Computed values

* SiMe2Cl2 adsorbed on Ir(111), with a quarter layer of O in fcc hollows (2×2), coverage 0.98 per nm², reacted: split into SiC2H6Cl (on Ir and O) and Cl (on Ir), 1 Si-Cl bond opened: r²SCAN+rVV10 (remark: not checked against measurements; other products may be lower) adsorption energy of the reacted state relative to the gas-phase molecule (negative if exothermic) -2.04 eV
* Mo(CO)5/Mo(111) adsorption system: optB88-vdW//rev-vdW-DF2 (remark: the same calculation in rev-vdW-DF2 missed its lab check; some starts fell apart, so it may be short-lived) formation energy (reference phases: Mo(s), CH$_4$(g), H$_2$O(g), H$_2$(g)) 4.94 eV
* Ti6O in P-31m, r2SCAN structure: DFT-PBEsol ρ₀λ product along a (constant mean free path approximation) 26.1 ×10⁻¹⁶ Ω m², ρ₀λ product along c (constant mean free path approximation) 12.4 ×10⁻¹⁶ Ω m², resistivity scaling figure of merit ρλ (constant-λ approximation, from orientation-averaged σ) 19.1 ×10⁻¹⁶ Ω m²
* gas-phase transition state leading from WCl$_5$ + HOSiH$_2$OSiH$_2$OH to W(OSiH$_2$OSiH$_2$OH)Cl$_4$ + HCl, doublet path; path: proton relay through the neighboring OH; second reactant: a molecular model of a pair of neighbouring silanols; surface modeled: silica: ωB97X-D3(BJ) interatomic distance R(W-Cl) of the cleaving bond 2.46 Å, bond order (Mayer) of the W–Cl bond undergoing cleavage 0.69, H-O distance (shorter breaking bond) 1.04 Å, H-O Mayer bond order (shorter breaking bond) 0.73, H-O distance (longer breaking bond) 1.69 Å, H-O Mayer bond order (longer breaking bond) 0.10
* AlMe2(OiPr) adsorbed on Si0.5Ge0.5(100), with OH on each dimer's Si and H on its Ge, on alternate sides of the row, coverage 0.82 per nm², intact: r²SCAN+rVV10 (remark: one random arrangement of the alloy; at best metastable, as a reacted form is lower in r2SCAN+rVV10) surface deformation energy 2.43 eV, deformation energy of the adsorbate 1.04 eV, interaction energy of the deformed adsorbate and surface -4.99 eV, nonlocal dispersion contribution to the adsorption energy -0.55 eV
* an isolated pair of neutral Mn and Cu atoms, lowest electronic state found, spin-unrestricted: scalar-relativistic MP2 (remark: less sure, as one determinant describes the pair poorly; unlike r2SCAN's) N$_α$ − N$_β$ at R = 0.5 Å 4, N$_α$ − N$_β$ at R = 1.1 Å 0.00
* amorphous In-Ga-Zn oxide (In:Ga:Zn = 10:1:1), O atom (bonded to 4 In; 4.00 Å from the defect) at interstitial H (charge -1; as H on metal; nearest metals In at 2.0 Å, In at 2.0 Å, In at 2.5 Å, In at 3.0 Å and Zn at 3.1 Å): DFT-r2SCAN (remark: not checked against measurements; a learned potential made the glass; usually not the lowest form at this charge; without the cell's charged background, about 0.2 eV higher per unit of positive charge; with the core hole its sign may differ) initial-state oxygen 1s core-electron binding energy minus its mean value in the film without defects -0.32 eV, ΔE$_B$(O 1s, initial state) with respect to the same site in the defect-free cell -0.01 eV
* Cu(111) slab, initially bare, with Cl surface coverage of 18.2 atoms per square nanometre, removal of one surface atom as Cu(g), lateral cell area of 0.66 nm²: rev-vdW-DF2//r²SCAN+rVV10 (remark: not checked against measurements; a rebuilt layer, which a real surface needn't reach; an upper bound; r2SCAN+rVV10's magnetism here may be an artefact) removal energy at the easiest site found, with any ligands taken from the surface 3.57 eV
* GaN:Ge (P6₃mc) with [Ge] = 6.1×10²⁰ cm⁻³ (1.39% of Ga sites), periodic charge-neutral doping, pristine r2SCAN lattice constants, SOC not included: TASK on r²SCAN geometries (remark: not checked against measurements) shift caused by doping in the lowest of the levels split from the top of the valence band -0.355 eV, spectral weight of the lowest VBM-derived level 7 %, E$_v$(doped) − E$_v$(undoped) for the second-lowest sublevel of the split edge -0.005 eV, second-lowest-sublevel spectral weight of the split valence band edge E$_v$ 92 %
* solution equilibrium C$_2$H$_5$NO$_2$ ⇄ C$_2$H$_4$NO$_2$⁻ + H⁺ (solvent: water), ligand, in any protonation state: glycinate: r²SCAN-D4/SMD//B3LYP-D4 with no outer waters and a literature proton hydration energy (remark: the same calculation in ωB97M-V/SMD missed its lab check; the method's mean absolute error on like measurements is 3.4 log units) −log K$_a$ at 25 °C 11.5
* gaseous Mo(O2CH)2⁻, sextet, rearranged, anion of: bis(formato)molybdenum: r²SCAN-D4//ωB97X-D3(BJ) (remark: a ground state's spin is unsure) electronic energy gap (quartet minus sextet) 0.31 eV
* product complex of the gas-phase silylation ScCp2Cl + SiH4 → Sc(SiH3)Cp2 + HCl, S = 0: PBE0-D3(BJ)//ωB97X-D3(BJ) (remark: not checked against measurements) enthalpy at 298 K with respect to the infinitely separated reactants 141.6 kJ mol⁻¹